Calculated properties

Compound, Case, Functional, Remark, Hole Fermi energy Ev − EF of the undoped host at equal hole density in the rigid-band approximation [eV], DOS(EF) of the pristine host under equivalent rigid-band hole doping [per eV per cm³]
F-43m AlP host with beryllium incorporated at 3.12% of the aluminum lattice positions (7.6×10²⁰ cm⁻³), "periodically doped with neutral impurities, r2SCAN cell parameters from before doping, excluding SOC", r2SCAN, not checked against measurements, 0.129, 8.5e+21